Simulation summary

Calculations on Rb₂PbSe₂O₆ (space group R-3m) with r2SCAN yield a rubidium 4p occupation number per atom of 6.0, a DOS-weighted average of E − E_VBM over occupied Rb 4p states of -9.63 eV, a lead 6s occupation number per atom of 1.9, a DOS-weighted average of E − E_VBM over occupied Pb 6s states of -5.63 eV, a lead 6p occupation number per atom of 0.9 and a DOS-weighted average of E − E_VBM over occupied Pb 6p states of -3.67 eV.